Computed values

1. additional Ti atom in F-doped silica glass (SiOF) with 7% F, q = +2 e, Fermi level in mid-gap, arithmetic mean over the global-minimum sites of the cells: r²SCAN (remark: not checked against measurements; the glass is a bond-switching model) solution energy with respect to elemental bulk Ti 1.42 eV, solution energy relative to a free Ti atom -3.23 eV
2. Rh atom inserted into amorphous Ta3N5, q = -1 e, Fermi level in mid-gap, arithmetic mean over the global-minimum sites of the cells: r²SCAN (remark: not checked against measurements; a learned potential made the glass; charge or spin leaves the guest in some cells) solution energy with respect to elemental bulk Rh 0.83 eV, solution energy relative to a free Rh atom -4.57 eV
3. IrSi (space group Pnma), interstitial In atom (In_i): RPBE on r2SCAN geometries (remark: not checked against measurements; it pushes an atom of Ir off its site) In defect formation energy (reference: elemental bulk In) 2.79 eV
4. an extra Ag atom in amorphous La2Si2O7, charge -1, Fermi level at mid-gap, mean over cells' lowest sites: r2SCAN+rVV10 on r2SCAN geometries (remark: not checked against measurements; a learned potential made the glass) solution energy with respect to elemental bulk Ag 2.97 eV, solution energy relative to a free Ag atom -0.20 eV
5. Ti2AlC (space group P63/mmc), Sb on Al's site: r²SCAN (remark: not checked against measurements) Sb impurity formation energy, referenced to bulk Sb and bulk Al -0.80 eV
6. Rh atom inserted into amorphous Ta2O5, q = +2 e, Fermi level in mid-gap, arithmetic mean over the global-minimum sites of the cells: PBEsol on r2SCAN geometries (remark: not checked against measurements; a learned potential made the glass) solution energy with respect to elemental bulk Rh 1.68 eV, solution energy relative to a free Rh atom -5.00 eV
7. Ta2N (space group P-31m), one C atom captured by the N monovacancy, most stable of the inequivalent N sites, C next to 6 Ta, N vacancy formation counted, references diamond and pure N: r2SCAN+rVV10 on rescaled r2SCAN geometries (remark: not checked against measurements) solution energy without ZPE correction 0.90 eV
8. Nb4N3 (space group I4/mmm), interstitial Cl atom (Cl_i), lowest-energy site, Cl coordinated by 6 Nb and 12 N, Cl from HCl with H2 as by-product: r2SCAN+rVV10 on rescaled r2SCAN geometries (remark: not checked against measurements) solution energy without ZPE correction 3.30 eV, ZPE-corrected solution energy (ZPE from r2SCAN) 3.31 eV